Calculated properties

At the PBE+D3(BJ) level, a sheet of In5GaSe6 in Cm (1 layer) shows a cleaving energy of 0.3 J m-2. According to HSE06@PBE, SnGeSe2 in Pmc2_1, No. 26 has a computed band-gap energy of 1.1 eV. According to PBE+D3, the (11-20) surface of PbSb2O6-type CaSb2O6 in P-31m (7.9 Å film) has a VBM depth below vacuum of 7.1 eV. According to PBE0@PBE, an atomically thin sheet of Tl3As5O9 in P31m, No. 157 (1L nanosheet) has a computed direct band gap of 3.838 eV. According to PET-OMAD-S+D3(BJ) (machine-learned potential), YSc2N3 in I4/mmm, No. 139 has a formation energy per atom of -2.1 eV per atom. At the PBE level, the HfNb2C3(100) surface in C2/m, No. 12 (14.4 Å slab) shows a computed band-gap energy of 0.0 eV. According to HSE06+D4, the Cd2SiO4(010) surface in Pbam, No. 55 (4.9 Å slab) has a computed direct band gap of 1.633 eV. According to AM05, HfZrNb2O8 in P422, No. 89 (remark: doubtful) has a DOS within ~0.4 eV of E_F of 0.561 states/eV per atom. According to PET-OMat-S (machine-learned potential), the α-Ca(110) surface (5.8 Å slab) has an E_surf of 0.5 J m-2. According to PBE+D3, the Au3CuSn4(100) surface in C2/m, No. 12 (16.1 Å slab) has a vacuum work function of 4.6 eV. At the r2SCAN+rVV10 level, the zinc-blende SnGe(110) surface (H-capped slab of thickness 6.6 Å) shows an EA of 3.7 eV. According to PBE+U, the TiNbO4(010) surface in Cmmm, No. 65 (13.5 Å slab) has a DOS within ~0.2 eV of E_F of 0.496 states/eV per atom.